1. SrGaTaO5 (C2/c), (110) surface, 10.4 Å film: r2SCAN IP 6.06 eV
2. MoCrY$_{2}$CSi$_{2}$ (010) (Cm, no. 8), 9.3-Å-thick slab: optPBE-vdW workfunction 4.01 eV
3. Sc3NiGa3Ge2 (P-62m), (10-10) surface, 17.2 Å film: r2SCAN workfunction 3.50 eV
4. Nb$_{5}$V intermetallic (C2/m, no. 12), (010)-oriented surface, 13.6-Å-thick slab: optB88-vdW DOS within ~0.2 eV of E$_{F}$ 1.364 states/eV per atom
5. mitrofanovite Pt$_{3}$Te$_{4}$ (R$\bar{3}$m, no. 166), Ir replacing Pt (Ir$_{Pt}$) (next to 3 Pt and 3 Te), 1 in every 12 substituted: r²SCAN+SOC DOS within ~0.4 eV of E$_{F}$ 0.347 states/eV per atom
6. Sn$_{2}$CGe (Pmc2$_{1}$, no. 26): r2SCAN calculated energy band gap 0.00 eV
7. Pb2SeTe (P2/m), (110) surface, 7.7 Å film: PBEsol surface energy 0.41 J/m²
8. SrCaTi2O6 (I-42m), (100) surface, 8.1 Å film: LDA+U IP 6.30 eV
9. LaRhPdSbAs, (100) film, about 9 Å thick (on the ordered crystal's own axes), with Ir for the outermost Rh: HSE06 workfunction 4.22 eV
10. VZrS$_{2}$Se$_{2}$ (P$\bar{3}$m1, no. 164), N replacing S (N$_{S}$), 1 in every 8 substituted: rev-vdW-DF2 DOS within ~0.4 eV of E$_{F}$ 0.437 states/eV per atom, spin polarisation in the vicinity of the Fermi level 39.18 %, total spin moment m$_{s}$ of the cell 3.389 Bohr magnetons, maximum spin magnetic moment on a single atom 0.968 Bohr magnetons
11. Pt2PdNi3 (C2): vdW-DF-cx DOS within ~0.4 eV of E$_{F}$ 1.534 states/eV per atom, spin polarisation in the vicinity of the Fermi level -42.96 %, maximum spin magnetic moment on a single atom 0.753 Bohr magnetons
12. rhombohedral CoAlF6(10-10) slab (R-3), 4.3 Å film: HSEsol (remark: doubtful: this k-mesh is coarse for a metal) electron affinity 7.83 eV
13. MoRuGe$_{4}$ (molybdenum ruthenium germanide) (P2$_{1}$/m, no. 11), (010)-oriented surface, 7.0-Å-thick slab: rev-vdW-DF2 workfunction 4.74 eV
14. FeZn2 (I41/amd), (001) surface, 21.8 Å film: HSE06 calculated energy band gap 0.00 eV
15. γ-germanium nitride, Na replacing Ge (Na$_{Ge}$) (6-fold site), 1 in every 12 substituted: r²SCAN+rVV10 total spin moment m$_{s}$ of the cell 3 Bohr magnetons, maximum spin magnetic moment on a single atom 0.404 Bohr magnetons
16. Co$_{2}$RuNiCu$_{3}$ intermetallic (Fmm2, no. 42): r²SCAN+rVV10 total magnetic moment per atom 0.64 μ_B/atom
17. In2Ga2PSb3 (P3m1): PET-OMat-S (machine-learned potential) volume 30.7 Å3/atom
18. MoPt$_{5}$Cu$_{4}$ intermetallic (P4/mmm, no. 123): r2SCAN volume 13.8 Å3/atom
19. Ca5Si2Bi (Fmmm), neutral Ca-on-Bi antisite, 32-atom cell: PBEsol DOS within ~0.4 eV of E$_{F}$ 0.490 states/eV per atom
20. Pd$_{7}$Ni$_{5}$ intermetallic (C2/m, no. 12), (100)-oriented surface, 10.9-Å-thick slab: r2SCAN surface energy 1.76 J/m²
21. UCu$_{2}$As$_{2}$ (uranium copper arsenide) (P$\bar{3}$m1, no. 164), Sn replacing As (Sn$_{As}$), 1 in every 18 substituted: PET-OMat-S (machine-learned potential) energy of substitution 1.71 eV
22. PtTaSSe$_{3}$ (P3m1, no. 156), Sb replacing Se (Sb$_{Se}$) (site 3 of 3), 1 in every 12 substituted: rVV10 DOS within ~0.4 eV of E$_{F}$ 0.503 states/eV per atom
23. MnCu$_{3}$Al$_{4}$ intermetallic (P4/mmm, no. 123), (110)-oriented surface, 8.2-Å-thick slab: PBEsol total magnetic moment per atom 0.31 μ_B/atom
24. CaMg6Zn6 (P6/mmm), (10-11) surface, 8.4 Å film: optB88-vdW (remark: doubtful) DOS within ~0.2 eV of E$_{F}$ 0.408 states/eV per atom
25. Ga$_{5}$InP$_{4}$As$_{2}$ (C222, no. 21), Se replacing As (Se$_{As}$), 1 in every 4 substituted: vdW-DF-cx (remark: doubtful: it includes the strain energy of another functional's geometry) energy of substitution 0.40 eV
26. Hg$_{2}$AgBSe$_{4}$ (100) (I$\bar{4}$, no. 82), 14.4-Å-thick slab: r2SCAN average distance from each atom to its closest neighbor 2.260 angstrom, extent of the slab's atomic coordinates along the surface normal 14.72 angstrom, minimum interatomic distance 1.964 angstrom
27. LiRaFeF$_{6}$ (lithium radium iron fluoride) (P312, no. 149): mBEEF maximum spin magnetic moment on a single atom 4.274 Bohr magnetons
28. HfCrFeAl intermetallic (F$\bar{4}$3m, no. 216), (110)-oriented surface, 8.6-Å-thick slab: r2SCAN (remark: doubtful) maximum spin magnetic moment on a single atom 3.546 Bohr magnetons
29. KNa$_{2}$VSe$_{4}$ (potassium sodium vanadium selenide) (I$\bar{4}$2m, no. 121), (100)-oriented surface, 7.5-Å-thick slab: HSE06 calculated energy band gap 2.19 eV
30. MnFeNiGa intermetallic (F$\bar{4}$3m, no. 216), (110)-oriented surface, 6.0-Å-thick slab: HSE06 DOS within ~0.2 eV of E$_{F}$ 0.293 states/eV per atom, spin polarisation in the vicinity of the Fermi level -11.22 %, maximum spin magnetic moment on a single atom 4.074 Bohr magnetons
31. Sc$_{2}$SiSe (11$\bar{2}$0) (R$\bar{3}$m, no. 166), 3.8-Å-thick slab: r²SCAN+SOC surface energy 1.15 J/m²
32. Ba$_{2}$S (barium sulfide) (P4/nmm, no. 129): WC DOS within ~0.4 eV of E$_{F}$ 0.646 states/eV per atom